DFT results

compound, symmetry, system, functional, Bader charge of Te (ground state) [e], change in the Bader charge of Te (from the perfect crystal) [e]
zinc-blende CdTe, F-43m, "Re on Cd's site, charge +1, atom: Te with 1 Re at 2.60 Å and 3 Cd at 2.93 Å, 2.6 Å from the defect", DFT-r2SCAN, -0.44, 0.16